Calculated properties

Crystal & Case & Functional & Remark & Lattice thermal conductivity at 300 K (with only the defect's mass change) [W/(m K)] & Lattice thermal conductivity at 300 K (with only the defect's force-constant change) [W/(m K)] \\
\hline
4H-silicon carbide & point defect $\mathrm{Cu_{Si}}$, 4H crystal, h site of the Si sublattice, uncharged defects, spin 2S = 3, n$_{def}$ = 1×10²⁰ cm⁻³, mean over all directions & HSE06 (partly with r2SCAN force constants) + T-matrix and Boltzmann transport & the same calculation in r2SCAN missed its lab check; leaves out scattering by the defect's spin or reorientation; from a small supercell, whose images affect the defect strongly & 271 & 283 \\